monoclinic (P21/c) Hf0.5Zr0.5O2 with Al on 12.5% of the cation sites and compensating vacancies on 3.12% of the O sites (clamped to the polar phase's (001) plane at 0% biaxial strain, in its own lowest orientation, one quasi-random Hf14Zr14Al4O62 cell) was studied in HSE06 on r2SCAN+rVV10 geometries (remark: not checked against measurements; a more distorted form of the stress-free polar phase is lower), where its shift of the highest occupied level from its position in the polar Pca2_1 film, using anion alignment equals 0.04 eV and its ΔEC relative to the polar Pca21 film (aligned at the anions) equals 0.51 eV.
The band of the bend of CH bonded to two C, Pt and Ru (mixed with the C-C stretch of CH bonded to two C, Pt and Ru; C-C stretch of CH2 bonded to C and Ru; the 4th highest in wavenumber of 8 such; one mode per cell) at the reacting site after the step Pt(MeCp)Me3 → C9H15Pt* + H* (Pt(MeCp)Me3 dissociates at a C-H bond of the ring's methyl) on bare Ru(0001) (1.0 nm² cell) was studied in rev-vdW-DF2 (remark: such values missed their lab check in r2SCAN+rVV10; the product may have lower forms), where its wave number (harmonic) equals 1147 cm⁻¹.
the reaction cyclo[C(CH2)CCHCHCH]* → cyclo[C(CH)CCHCHCH]* + H* on Si-terminated PtSi(011) (axes b < a < c) precovered with 15.8 Si per nm² (1.58 nm² cell) was studied in rev-vdW-DF2 (remark: the surface itself rearranges; the layer rearranges into a higher form than its reference, and a lower one may exist; the search may have missed a lower arrangement of the layer), where its length of the breaking C-H bond in the transition state equals 1.98 angstrom, its magnitude of the imaginary vibrational wavenumber at the saddle point, slab kept rigid equals 465 cm⁻¹, its net Bader charge of the adsorbate at the transition state equals -2.57 e and its ZPE correction to Ea,fwd equals -0.17 eV.
B on Ga's site next to B on Ga's site in wurtzite GaN [P63mc] (charge +1, C1 symmetry, local vibrational mode: the 3rd highest of 13 found about its light atoms, mostly of atoms other than the defect's B and B) was studied in DFT-r2SCAN (remark: further local modes may be missing), where its squared amplitude of the normalised mass-weighted eigenvector on one N atom at a distance of 1.53 Å from the defect B equals 0.28, its KE(N)/KE(mode) for N at 1.52 Å from defect B (higher ratio of 2 such atoms) equals 0.27, its mode kinetic energy fraction on N at 1.52 Å from the defect B atom (lower value of 2 such neighbors) equals 0.25 and its E_kin(atom)/E_kin(mode) for the defect B farther from its nearest N equals 0.09.
Within rev-vdW-DF2, Co(CH₃N(CH₂)CH₂CH₂N(CH₃)CH₃)Cl₂ adsorbed at the Co/Si-terminated (110) face of CoSi₂ (remark: some starts fell apart, so it may be short-lived) is found to have a C–C bond length in the adsorbate of 1.53 angstrom, a d_Co–N of the adsorbed species of 2.30 angstrom and a r_max(Co–Cl), adsorbate-internal bonds of 2.25 angstrom.
Within DFT-HSE06, the (La_Zr–W_Hf) defect complex in HfO₄Zr [Pc] (chemically ordered alloy, most stable configuration at every charge state) (remark: the supercell may bias an open shell's anisotropy; not checked against measurements) is found to have a (0/-1) charge transition level above the VBM at -1.5% hydrostatic volume change of 3.808 eV, a (0/-1) charge transition level above the VBM at +1.5% hydrostatic volume change of 3.732 eV, a (0/-1) charge transition level above the VBM at -2% biaxial strain in the (001) plane of 3.815 eV, a (0/-1) charge transition level above the VBM at +2% biaxial strain in the (001) plane of 3.760 eV, a thermodynamic transition level ε(0/-1) relative to the valence band maximum, uniaxial stress along [100] giving -1% strain of 3.750 eV and a thermodynamic transition level ε(0/-1) relative to the valence band maximum, uniaxial stress along [100] giving +1% strain of 3.777 eV.
Within r2SCAN on r2SCAN+rVV10 geometries, an N atom (in NH2; bonded to 2 H, and to Ga of the surface) of the adsorbed product of the step NH3 → NH2* + H* (NH3 dissociates at a bond to H) on clean GaAs(110) surface (surface coverage 0.74 nm⁻²) (remark: the product may have lower forms) is found to have a net Bader charge of the nitrogen atom in the ground state of -1.35 e, a final-state partial charge on N from Bader analysis, including the charge of the core hole of -1.26 e and a ΔN_Bader of the adsorbate (core-hole state minus ground state, overestimates charge transfer) of 0.38.
a Si dangling bond back-bonded to three Si atoms near the HfSiO₄/Si(001) interface (0.5 Å into the Si from interface 2, the lower (001) face of Si against HfSiO4, total charge -1, reaction: Si-H → H in one of that atom's back bonds) was studied in HISS + transition-state theory with a kT/h prefactor (remark: one path at one site in one model; a carrier stays in the bands, so the reacting atoms have another charge; the same calculation in HSE06 missed its lab check), where its log10 of the zero-point-energy-corrected forward reaction frequency in Hz (s⁻¹) at 125 °C equals -9.6, its log10 of the zero-point-energy-corrected forward reaction frequency in Hz (s⁻¹) at 400 °C equals -0.2, its zero-point-corrected log10 of the reverse reaction rate in s⁻¹ at 125 °C equals 10.5 and its zero-point-corrected log10 of the reverse reaction rate in s⁻¹ at 400 °C equals 11.7.
the surface reaction NbI₅_ad → NbI₄_ad + I_ad on Si-terminated NbSi₂(101̄2) in the presence of 9.8 coadsorbed H per nm² (1.53 nm² of surface per periodic cell) was studied in harmonic transition-state theory on optB88-vdW//rev-vdW-DF2 (remark: the same calculation in rev-vdW-DF2 missed its lab check on clean surfaces' barriers; the surface itself rearranges; the layer rearranges into a higher form than its reference, and a lower one may exist; any barrier to entering the layer is left out; may be too fast, as any rise to the separated fragments isn't counted), where its log10 of the unblocked reaction probability per gas-surface encounter at 300 °C (no blocking by the layer) equals 0.0.
Within ωB97X-D3(BJ), the reactant complex of the gas-phase protolysis MoH2(EtCp)2 + HCOOH → MoH2(EtCp)(HCOO) + EtCpH (singlet; EtCpH: 1-ethylcyclopentadiene) is found to have a molar entropy at 298 K and 1 bar referenced to the isolated reactants of -160.6 J/(mol K) and a Hirshfeld group charge Q of the atoms originating from the first reactant of 0.07 e.
A Ti atom (in F3Ti; bonded to 3 F, and to N of the surface) of the adsorbed product of the step N-H* + TiF4 → N-TiF3* + HF on NH/TiN(111) (1 ML, bulk-continuation N sites) (surface coverage 1.08 nm⁻²) was studied in RPBE ΔSCF on r2SCAN+rVV10 geometries (remark: not checked against measurements; an idealized termination; the product may have lower forms; less sure for a transition metal in a compound), where its EB(Ti 2p3/2) + Φ(adsorbate-free surface) − EB(Ti 2p3/2 of Ti bonded to 4 F in gas-phase TiF₄) equals -8.28 eV.
Interstitial O in cubic Y2O3 [Ia-3] (net spin 1 μB at charge -1 and 0 μB at charge -2) was studied in DFT-HSE06 (remark: one charge is never the lowest (negative U)), where its trap level Et − Ev (-1/-2) equals 1.65 eV and its trap depth Ec − Et (-1/-2) equals 4.00 eV.
An O atom (bonded to 2 Ga and 1 Zn; 3.93 Å from the defect) at interstitial H (charge -1; as a hydroxyl; nearest metals Ga at 2.5 Å, Ga at 2.8 Å, Ga at 2.8 Å, Ga at 2.8 Å and Zn at 3.2 Å) in amorphous Ga-Zn mixed oxide with a molar Ga-to-Zn ratio of 5:1 was studied in HSE06 on r2SCAN geometries (remark: such values missed their lab check; a learned potential made the glass; metals trap two of the electrons), where its ¹⁷O quadrupole coupling C_Q (eQV_zz/h) equals 6.48 MHz.
Within rev-vdW-DF2, O₂(a) → 2 O(a) over Rh(211) predosed with Cl to 5.6 atoms/nm² (1.07 nm² of surface per periodic cell) (remark: not checked against measurements; an adsorbed state may be short-lived) is found to have an energy of reaction with all species adsorbed separately of -1.81 eV.
Within DFT-r2SCAN, an O atom (bonded to 4 In; 3.90 Å from the defect) at interstitial H (charge +1; as a hydroxyl; nearest metals In at 2.3 Å, In at 2.5 Å, In at 2.8 Å, In at 2.8 Å and In at 2.8 Å) in amorphous In-Ga mixed oxide with a molar In-to-Ga ratio of 2:1 (remark: not checked against measurements; a learned potential made the glass; without the cell's charged background, about 0.2 eV higher per unit of positive charge; with the core hole its sign may differ) is found to have an O 1s binding energy shift without final-state effects, relative to the O average in the defect-free film of -0.36 eV and a change in the atom's initial-state O 1s binding energy on introducing the defect of -0.07 eV.
CH₃CCH₂* dissociation to CH₂CCH₂* + H* on the HfN(100) surface exposing both Hf and N was studied in rev-vdW-DF2 (remark: not checked against measurements), where its energy of reaction with all species adsorbed separately equals -0.08 eV.
Within r2SCAN+rVV10, a C atom (bonded to H and 2 C; one of 3 alike) of intact adsorbed pyridine on hydroxylated hexagonal La₂O₃(0001) surface at a coverage of 10.0 OH nm⁻² (surface coverage 0.83 nm⁻²) (remark: one of several forms of this termination; the surface is metastable, as it has a lower form) is found to have a C-H bond distance of 1.08 angstrom, a C–C bond length of 1.39 angstrom and a z coordinate relative to the highest non-hydrogen atom of the slab without adsorbate of 3.0 angstrom.
Within harmonic transition-state theory on RPBE//rev-vdW-DF2, the reaction Mo(PhMe)2* → Mo(PhMe)* + PhMe* on Mo(110) precovered with 1.1 PhMe per nm² (1.75 nm² cell) (remark: the barrier may be far too high, as the path may not begin at the reactant's lowest pose; the path may rise further; any barrier to entering the layer is left out; only an estimate, as no saddle converged; may be too fast, as any rise to the separated fragments isn't counted) is found to have a log10 of the unblocked reaction probability per gas-surface encounter at 300 °C (no blocking by the layer) of -16.6.
Within harmonic transition-state theory on rev-vdW-DF2, the reaction CH3OH* → CH3O* + H* on Ir(111) precovered with 1.9 hfac per nm² (1.61 nm² cell, hfac: hexafluoroacetylacetonate) (remark: this method missed its lab check on clean surfaces' barriers; the barrier may be too high, as the path starts above the reactants' lowest state) is found to have a 200 °C forward rate constant, log10(k/s⁻¹) of 3.8, a 300 °C forward rate constant, log10(k/s⁻¹) of 5.3, a 400 °C forward rate constant, log10(k/s⁻¹) of 6.4 and a lg(k_rev/s⁻¹) at 300 °C, site-normalised, unit coverages of 7.5.
Brittle cleavage parallel to the (101̄0) crystallographic plane of B₂Ti [P6/mmm] (structure type AlB₂, stepped cleavage surfaces, lateral cell size 3.02 × 6.45 Å) was studied in RPBE on rescaled r2SCAN geometries (remark: not checked against measurements), where its ideal work of separation to form two relaxed surfaces in the most favorable configuration found with r2SCAN equals 7.77 J/m^2.
Within RPBE, Ru at the Cu(111)/W(110) coincidence interface (one impurity atom per 1.11 nm², near-coincidence match of 10:8 surface cells, in-plane rotation 5.3°, misfit accommodated by straining the tungsten -0.3% and -2.3%) (remark: not checked against measurements; an idealized interface, with no sites tried inside the W) is found to have an E_seg,min (from a bulk Cu substitutional site, negative if bound) of -1.00 eV.
Within RPBE ΔSCF on r2SCAN+rVV10 geometries, an N atom (in C4H10N; bonded to 2 C, and to Si and Ti of the surface) of reacted Ta(NtBu)(NEt2)3 (split into C12H29N3Ta (on Si and Ti) and C4H10N (on Si and Ti)) on bare C54-phase TiSi₂(001) (surface coverage 0.64 nm⁻²) (remark: not checked against measurements; the thin slab distorts; the surface is metastable, as it has a lower form; other products may be lower) is found to have a core-level N 1s binding-energy shift (relative to N bonded to 2 C and Ta in gaseous Ta(NtBu)(NEt2)3, after adding the adsorbate-free surface's work function) of -0.48 eV.
a germanium vacancy close to the interface between SiO₂ and Si₀.₅Ge₀.₅(001) strained to the Si lattice constant (at a depth of 9.0 Å in the Si₀.₅Ge₀.₅ from interface 2, with 2 Ge + 2 Si as nearest neighbors) was studied in DFT-HSE06 (remark: one site in one model; shallow levels aren't counted; a nearby site is lower; a lower state of another sort isn't counted), where its equilibrium trap charge state with the Fermi level at Ev of Si₀.₅Ge₀.₅ equals 0.00 e and its stable charge state at the CBM of Si₀.₅Ge₀.₅ equals -2 e.
The (F_O–P_Si) defect complex in HfO₄Si [I4₁/amd] (global-minimum configuration found for each charge state) was studied in DFT-HSE06 (remark: not checked against measurements), where its lowest eigenvalue of the elastic dipole tensor in charge state 0 (positive for lattice expansion) equals 0.6 eV, its median of the three elastic dipole tensor eigenvalues for the defect with charge 0 (positive when the crystal tends to expand) equals 2.8 eV and its P1 in the 0 charge state (elastic dipole principal values ordered P1 ≥ P2 ≥ P3, positive for dilatation of the crystal) equals 8.5 eV.
Si-substituted BAs (F-43m, As-site dopant fraction 6.25%, dopant concentration 2.3×10²¹ cm⁻³) (periodically doped with neutral impurities, r2SCAN cell parameters from before doping, excluding SOC) was studied in LAK on r2SCAN geometries (remark: not checked against measurements), where its distance of the Fermi level below the top of the valence band when as many holes are added to the undoped host's rigid bands equals 0.590 eV and its D(EF) for rigid bands of the pure host at matched hole density equals 6.5e+21 per eV per cm³.
Zn_Hf near the a-HfO₂/a-In₃GaZn₂O₈ interface (0.1 Å into the amorphous In3GaZn2O8 from interface 1, at a site bonded to 6 O, Fermi level at the VBM of amorphous In3GaZn2O8, against hcp Zn and hcp Hf) was studied in DFT-r2SCAN (remark: one site in one model; not checked against measurements), where its defect formation energy E_f for q = 0 equals 8.52 eV, its defect formation energy E_f for q = -1 equals 9.18 eV and its defect formation energy E_f for q = -2 equals 9.49 eV.
gaseous SF3Br (name: bromotrifluorosulfur) was studied in G0W0@ωB97X-D3(BJ)//ωB97X-D3(BJ) (remark: not checked against measurements), where its binding energy of occupied level 12 counted down from the HOMO, degenerate levels counted once equals 24.1 eV, its binding energy of occupied level 13 counted down from the HOMO, degenerate levels counted once equals 26.9 eV, its binding energy of occupied level 14 counted down from the HOMO, degenerate levels counted once equals 37.1 eV and its binding energy of occupied level 15 counted down from the HOMO, degenerate levels counted once equals 40.0 eV.
Within rev-vdW-DF2//r2SCAN+rVV10, the reaction NiCl2* + pyridine(g) → NiCl2(py)* (py = pyridine) at a top Ni atom (originally bonded to 5 O) on clean NiO(100) surface (simulation cell with a 1.38 nm² cross-section parallel to the surface) (remark: not checked against measurements) is found to have an energy of reaction for ligand uptake of -1.33 eV.
Within DFT-HSE06, W_Mg in Al₂MgO₄ spinel (remark: spin-orbit coupling matters here, and is left out; less sure for a partly filled d or f shell; the host's gap may be too narrow) is found to have a trap level Et − Ev (+1/0) of 5.42 eV, a donor ionization energy (+1/0) of 1.76 eV, a trap level Et − Ev (0/-2) of 6.43 eV and a trap depth Ec − Et (0/-2) of 0.75 eV.
An O atom (bonded to 1 In, 1 Ga and 2 Zn; 2.86 Å from the defect) at interstitial H (charge -1; as a hydroxyl; nearest metals Ga at 2.3 Å, Zn at 2.6 Å, In at 2.7 Å, Ga at 2.8 Å and In at 2.8 Å) in amorphous 3:1:2 indium-gallium-zinc oxide was studied in DFT-r2SCAN (remark: such values missed their lab check; a learned potential made the glass; it may ionize in a larger cell; metals trap two of the electrons, and in HSE06 such forms are almost never as stable as charge +1), where its ¹⁷O quadrupole coupling C_Q (eQV_zz/h) equals 1.93 MHz and its quadrupole asymmetry parameter η equals 0.73.
Wᵢ in monoclinic HfO₂ (global-minimum configuration found for each charge state) was studied in DFT-HSE06 (remark: not checked against measurements), where its ΔV_rel (q = +2, EF = EV) equals 13.5 Å^3, its charge-state +2 relaxation volume, Fermi level pinned to the conduction band edge equals 13.6 Å^3, its change in formation energy per unit tensile biaxial strain in the (001) plane for charge state +2 with the Fermi level at the valence band maximum equals -142 meV/% and its dE^f/dε under [100] uniaxial tension, charge state +2, EF = EV equals -13 meV/%.
A Zn atom (bonded to 3 O and 1 H; to 4 O without the defect; 1.77 Å from the defect) at an O vacancy with one H 2.9 Å away (charge -1; as H on metal; the missing O was bonded to 4 Zn; the metals nearest to the vacant site are Zn at 1.5 Å, Zn at 1.6 Å, Zn at 1.8 Å, Zn at 2.3 Å and Zn at 3.2 Å) in amorphous In-Zn mixed oxide with a molar In-to-Zn ratio of 1:2 was studied in DFT-r2SCAN (remark: not checked against measurements; a learned potential made the glass; it may ionize in a larger cell; metals trap two of the electrons, and in HSE06 such forms are almost never as stable as charge +1; without the cell's charged background, about 0.2 eV higher per unit of positive charge; with the core hole its sign may differ), where its Zn 1s binding energy shift without final-state effects, relative to the Zn average in the defect-free film equals 0.60 eV and its change in the atom's initial-state Zn 1s binding energy on introducing the defect equals 0.52 eV.